Calculated properties

crystal & space group & case & theory & result \\
\hline
Hf3Zr2C2N3 & R3m & - & DFT-PBE & lattice constant a 3.260 Å; lattice constant c 39.89 Å \\
ordered GaTe0.25Se0.5S0.25 & P3m1 & neutral S-on-Ga antisite (site 3 of 4), 32-atom cell & PBEsol+D3(BJ) & net spin moment of the cell 0.922 μB; largest spin moment on one atom 0.422 μB \\
ordered SnS1.5Te0.5 & P3m1 & neutral S vacancy (site 1 of 3), 24-atom cell & PBE+D3(BJ) & density of states within about 0.4 eV of the Fermi level 0.288 states/eV per atom \\
ilmenite-type lithium niobate & - & (0001) facet, 14.2 Å film & DFT-PBEsol & surface energy 0.28 J/m2 \\